Calculated properties

| Formula | Space group | Case | Functional | Remark | Result |
|---|---|---|---|---|---|
| orthorhombic WMoCo3Al3 | Pmm2, No. 25 | - | r²SCAN | - | average DOS within approximately ±0.2 eV of the Fermi level 0.415 states/eV per atom; near-E_F spin polarization -4.11 %; maximum site-projected spin moment 1.890 μB |
| Ce3Ni2B2N3 | I4/mmm | +0.5% biaxial strain in the (001) plane | SOGGA11 | - | average DOS within approximately ±0.2 eV of the Fermi level 1.109 states/eV per atom |
| orthorhombic TaMoCo3Ni3 | Amm2, No. 38 | - | HSE | - | average DOS within approximately ±0.2 eV of the Fermi level 0.290 states/eV per atom; Hill shear modulus 123.0 GPa; aggregate Young's modulus Y (VRH) 320.5 GPa; Poisson's ratio from the Hill-averaged bulk and shear moduli 0.303; polycrystalline longitudinal elastic wave velocity v_l 6.164 km/s; polycrystalline shear wave velocity 3.276 km/s |
| rhombohedral InGa3BAs5 | R3m, No. 160 | - | r²SCAN | - | average DOS within approximately ±0.2 eV of the Fermi level 0.026 states/eV per atom |
| tetragonal Ti2TaAl | P4/mmm, No. 123 | - | r²SCAN | - | average DOS within approximately ±0.2 eV of the Fermi level 1.002 states/eV per atom; mean Fermi velocity ⟨v_F⟩ 3.440 10⁵ m/s |
| tetragonal Ni2CuSb | P4/mmm, No. 123 | - | TPSS | - | average DOS within approximately ±0.2 eV of the Fermi level 0.744 states/eV per atom; mean Fermi velocity ⟨v_F⟩ 3.947 10⁵ m/s |
| tetragonal ScTa2Sn4 | I4/mmm, No. 139 | - | r²SCAN | - | average DOS within approximately ±0.2 eV of the Fermi level 0.684 states/eV per atom |
| cubic W3Au | Pm-3n, No. 223 | uniaxially strained by +1.6% along [111], zero transverse strain | r2SCAN+SOC | doubtful | average DOS within approximately ±0.2 eV of the Fermi level 0.664 states/eV per atom |
| hexagonal ZrPo | P63/mmc, No. 194 | under uniaxial strain of +1% in the [1-100] direction | DFT-LDA | - | average DOS within approximately ±0.2 eV of the Fermi level 0.393 states/eV per atom |
| cubic cerium nitride | Fm-3m, No. 225 | +1% biaxial strain in (111), no Poisson relaxation | DFT-LDA | - | average DOS within approximately ±0.2 eV of the Fermi level 1.506 states/eV per atom; mean Fermi velocity ⟨v_F⟩ 1.893 10⁵ m/s |
| cubic NbMnRuGa | F-43m, No. 216 | -4.5% biaxial strain in (001), no Poisson relaxation | DFT-LDA | - | average DOS within approximately ±0.2 eV of the Fermi level 1.023 states/eV per atom; mean Fermi velocity ⟨v_F⟩ 2.562 10⁵ m/s; near-E_F spin polarization -18.04 %; maximum site-projected spin moment 0.270 μB; magnetocrystalline anisotropy K per atom (K > 0 for an easy axis) -0.002 meV/atom; MAE density (easy axis if positive) -0.022 MJ/m³ |
| rhombohedral Rh4CuAl3 | R-3m, No. 166 | uniaxially strained by +1% along [1-100], zero transverse strain | SG4 | - | average DOS within approximately ±0.2 eV of the Fermi level 0.378 states/eV per atom |
| rhombohedral BaIrRh2In4 | R-3m, No. 166 | +3% (11-20) biaxial strain | r²SCAN | - | average DOS within approximately ±0.2 eV of the Fermi level 0.540 states/eV per atom; E(ε) − E(0) 15.72 meV/atom; mean biaxial stress (tension positive) 3.422 GPa |
| hexagonal Ti4InN2S | P-6m2, No. 187 | +2.4% (11-20) biaxial strain | r2SCAN+SOC | - | average DOS within approximately ±0.2 eV of the Fermi level 0.541 states/eV per atom |
| monoclinic Mo3Se2S2 | C2/m, No. 12 | - | r²SCAN | - | average DOS within approximately ±0.2 eV of the Fermi level 0.673 states/eV per atom |
| tetragonal Sc5In4Tl | P4/mmm, No. 123 | - | optB88-vdW | - | average DOS within approximately ±0.2 eV of the Fermi level 0.960 states/eV per atom |
| Sr2Pd4As3Pb | P-4m2 | -2.25% biaxial strain in the (110) plane | MS-B86bl | - | average DOS within approximately ±0.2 eV of the Fermi level 0.512 states/eV per atom; mean biaxial stress (tension positive) -2.558 GPa |
| hexagonal MoTaS4 | P-6m2, No. 187 | under uniaxial strain of -1.5% in the [0001] direction | r2SCAN-L | - | average DOS within approximately ±0.2 eV of the Fermi level 0.414 states/eV per atom |
| tetragonal MnFe2Pt2Pd5 | P4mm, No. 99 | same cell size and shape as MnFe2Pt2Ni5 | vdW-DF2 | - | average DOS within approximately ±0.2 eV of the Fermi level 0.987 states/eV per atom; near-E_F spin polarization -9.44 %; maximum site-projected spin moment 3.126 μB |
| hexagonal HoFe3Zn2 | P6/mmm, No. 191 | - | PBEsol+SOC | - | average DOS within approximately ±0.2 eV of the Fermi level 1.479 states/eV per atom; maximum site-projected spin moment 3.379 μB; maximum absolute local orbital moment 4.001 μB |
| tetragonal WPd7 | I4/mmm, No. 139 | at a pressure of 3 GPa | TM | - | average DOS within approximately ±0.2 eV of the Fermi level 0.734 states/eV per atom |
| tetragonal Pt3Ni4Cu | I4/mmm, No. 139 | - | HSE | - | average DOS within approximately ±0.2 eV of the Fermi level 0.395 states/eV per atom; near-E_F spin polarization -36.42 %; maximum site-projected spin moment 0.963 μB |
| beta-zirconium | Im-3m, No. 229 | - | HSE | - | average DOS within approximately ±0.2 eV of the Fermi level 1.542 states/eV per atom; mean Fermi velocity ⟨v_F⟩ 4.672 10⁵ m/s |
| cubic Ba2IrO6 | Fm-3m, No. 225 | - | TM | - | average DOS within approximately ±0.2 eV of the Fermi level 0.637 states/eV per atom |